{"compound": "single Cu adatom on the W(110) surface alloy with 25 at.% Sb in the outermost layer", "method": "r2SCAN+rVV10", "remark": "the added element's arrangement is assumed", "distance to the nearest W atom (at the easiest hop's saddle) [Å]": 2.42, "height above the clean surface's outermost atom (at the easiest hop's saddle) [Å]": 1.36, "Bader charge (at the easiest hop's saddle) [e]": -0.08, "magnitude of its Hirshfeld spin moment (at the easiest hop's saddle) [μB]": 0.00}